Simulation summary

## Pb7Bi4Se13 (lead bismuth selenide) [C2/m]
r2SCAN's bands fitted to HSE06's (with spin-orbit coupling) results
band gap of the bands used, in HSE06 with spin-orbit coupling: 0.32 eV

## cinnabar mercury(II) telluride [P3121], temperature: 300, bands: hse06, carriers: electrons, doping: 19
r2SCAN's bands fitted to HSE06's (with spin-orbit coupling) results
band gap of the bands used, in HSE06 with spin-orbit coupling: 0.91 eV

## NaZnSnSb (sodium zinc tin antimonide) [P212121], temperature: 600, bands: hse06, carriers: holes, doping: 19
r2SCAN's bands fitted to HSE06's (with spin-orbit coupling) results
band gap of the bands used, in HSE06 with spin-orbit coupling: 0.36 eV

## NaInSb3As [Pnma], temperature: 300, bands: hse06, carriers: electrons, doping: 19
r2SCAN's bands fitted to HSE06's (with spin-orbit coupling) results
band gap of the bands used, in HSE06 with spin-orbit coupling: 0.67 eV

## ordered Hg0.5Zn0.5Se [I-42d]
r2SCAN's bands fitted to HSE06's (with spin-orbit coupling) results
band gap of the bands used, in HSE06 with spin-orbit coupling: 0.88 eV

## BaCu2SiTe4 [Cc], temperature: 600, bands: hse06, carriers: holes, doping: 19
r2SCAN's bands fitted to HSE06's (with spin-orbit coupling) results
band gap of the bands used, in HSE06 with spin-orbit coupling: 0.93 eV

## GeSbS [Pnna], temperature: 600, bands: hse06, carriers: electrons, doping: 19
r2SCAN's bands fitted to HSE06's (with spin-orbit coupling) results
band gap of the bands used, in HSE06 with spin-orbit coupling: 2.14 eV

## Se8S [C2]
r2SCAN's bands fitted to HSE06's (with spin-orbit coupling) results
band gap of the bands used, in HSE06 with spin-orbit coupling: 1.50 eV

## CdAs2Cl2 [R-3m], temperature: 900, bands: hse06, carriers: electrons, doping: 19
r2SCAN's bands fitted to HSE06's (with spin-orbit coupling) results
band gap of the bands used, in HSE06 with spin-orbit coupling: 1.80 eV

## Mg2HgTe3 (magnesium mercury telluride) [Fdd2], temperature: 900, bands: hse06, carriers: holes, doping: 19
r2SCAN's bands fitted to HSE06's (with spin-orbit coupling) results
band gap of the bands used, in HSE06 with spin-orbit coupling: 1.71 eV

## CuInTe2 (copper indium ditelluride) [I-42d], temperature: 300, bands: hse06, carriers: holes, doping: 19
r2SCAN's bands fitted to HSE06's (with spin-orbit coupling) results
band gap of the bands used, in HSE06 with spin-orbit coupling: 0.81 eV

## LaMo3O6 (lanthanum molybdenum oxide) [P-1], temperature: 900, bands: hse06, carriers: electrons, doping: 19
r2SCAN's bands fitted to HSE06's (with spin-orbit coupling) results
band gap of the bands used, in HSE06 with spin-orbit coupling: 1.61 eV

## Te5S [C2], temperature: 300, bands: hse06, carriers: holes, doping: 19
r2SCAN's bands fitted to HSE06's (with spin-orbit coupling) results
band gap of the bands used, in HSE06 with spin-orbit coupling: 0.81 eV

## HgTe6 [C2]
r2SCAN's bands fitted to HSE06's (with spin-orbit coupling) results
band gap of the bands used, in HSE06 with spin-orbit coupling: 0.91 eV

## Li6LaSb3 (lithium lanthanum antimonide) [R-3m], temperature: 900, bands: hse06, carriers: electrons, doping: 19
r2SCAN's bands fitted to HSE06's (with spin-orbit coupling) results
band gap of the bands used, in HSE06 with spin-orbit coupling: 0.35 eV

## intermetallic Sr2HgSn [Fm-3m], temperature: 600, bands: hse06, carriers: electrons, doping: 19
r2SCAN's bands fitted to HSE06's (with spin-orbit coupling) results
band gap of the bands used, in HSE06 with spin-orbit coupling: 0.06 eV